First-principles data

Formula, Symmetry, System, Method, ²⁷Al quadrupolar coupling constant [MHz], net spin within the atom's Voronoi cell [electrons]
wurtzite AlN, P63mc, "Ag on Al's site, charge +1, spin 3/2, about C3v symmetry, nucleus: Al with 4 N at 1.88 to 1.89 Å, 3.14 Å from the atom with the most spin, mean of 3 alike", r2SCAN on HSE06 geometries, 3.08, 0.001